PtCoCu6 [P4/mmm] | DFT-r2SCAN | theoretical band gap: 0.0 eV